{"compound": "low-density a-InGaZnO4 (ρ = 5.53 g/cm³)", "system": "In atom (bonded to 5 O; 2.84 Å from the defect) at interstitial H (charge -1; as a hydroxyl; nearest metals Ga at 2.4 Å, In at 2.6 Å, In at 2.8 Å, Ga at 2.8 Å and In at 2.8 Å)", "method": "LAK on r2SCAN geometries", "remark": "such values missed their lab check, which had only other elements; a learned potential made the glass; the structure isn't a minimum in HSE06; metals trap two of the electrons, and in HSE06 such forms are almost never as stable as charge +1; includes a lasting rearrangement of the glass", "C_Q(¹¹⁵In) [MHz]": 259}